H_i in the subsurface of the TiN(100) face, 1.4 H/nm², most stable site at a depth of 2.15–4.3 Å
functional: rev-vdW-DF2
max. host atom displacement: 0.13 Å
E_strain(host): 0.34 eV

N absorbed interstitially just beneath the RuAl(110) surface with Al/Ru termination, 1.3 N/nm², most stable site at a depth of 2.15–4.3 Å
functional: rev-vdW-DF2
max. host atom displacement: 0.43 Å
E_strain(host): 0.94 eV

atomic Cl on the Ni-terminated δ-Ni2Si(100) surface, b < a < c setting, Cl coverage 1.9 nm⁻², lowest-energy site
functional: rev-vdW-DF2
max. host atom displacement: 0.44 Å
E_strain(host): 0.34 eV

transition state for B diffusion into Ru(10-11), 1.5 B/nm², most stable surface site ↔ most stable subsurface site within the top 2.15 Å
functional: rev-vdW-DF2
max. host atom displacement: 0.86 Å
E_strain(host): 1.48 eV

atomic phosphorus incorporated interstitially just below the (111)-oriented Rh surface, 1.8 P/nm², most stable site at a depth of 2.15–4.3 Å
functional: rev-vdW-DF2
max. host atom displacement: 0.37 Å
E_strain(host): 2.54 eV

adsorbed S atom on NiAl(100) with Al termination, sulfur coverage of 1.5 nm⁻², most stable position
functional: rev-vdW-DF2
max. host atom displacement: 0.25 Å
E_strain(host): 0.10 eV

transition state for N diffusion into W(110), N adlayer at 10.5 atoms nm⁻², 6 per cell, its weakest-bound atom between the most stable site no deeper than 2.15 Å and the most stable site 2.15–4.3 Å deep, other adatoms left on the surface
functional: rev-vdW-DF2
maximal host-lattice displacement u_max produced jointly by all N atoms in the cell: 0.35 Å
N-induced host strain energy (supercell total for all N atoms): 2.67 eV

Si in a subsurface interstitial site below the Al-terminated (110) face of TiAl in the γ phase, indices of the four-atom cell, 1.5 Si atoms/nm², most stable site up to 2.15 Å deep
functional: rev-vdW-DF2
remark: a whole plane shifted sideways, so it may depend on the slab's size; metastable, as a structure with a displaced host atom lies over 1 eV lower
max. host atom displacement: 0.96 Å
E_strain(host): 2.73 eV

adsorbed O atom on ZrSi2(021) with Si termination, axes c < a < b, the most weakly bound atom of an adsorbed layer of 9.8 O atoms/nm² (6 per cell), with the others left on the surface, most stable site
functional: rev-vdW-DF2
maximal host-lattice displacement u_max produced jointly by all O atoms in the cell: 0.97 Å
O-induced host strain energy (supercell total for all O atoms): 2.24 eV

subsurface interstitial H under the N-terminated ε-TaN(10-11) surface, least strongly bound atom of the H adlayer (9.5 nm⁻², 8 per cell), lowest-energy site at a depth of 2.15 to 4.3 Å, other adatoms remaining on the surface
functional: rev-vdW-DF2
maximal host-lattice displacement u_max produced jointly by all H atoms in the cell: 0.14 Å
H-induced host strain energy (supercell total for all H atoms): 0.77 eV